First-principles data

* Ba2PtAl2 (R-3m), (11-20) surface, 4.3 Å film: PBEsol mean NN distance 2.745 Å, extent of the slab's atomic coordinates along the surface normal 3.229 Å, separation of the closest pair of atoms 2.548 Å
* CsCaI3 (R-3c), (10-10) surface, 10.0 Å film: HSE06 mean NN distance 3.165 Å, extent of the slab's atomic coordinates along the surface normal 9.598 Å, separation of the closest pair of atoms 2.932 Å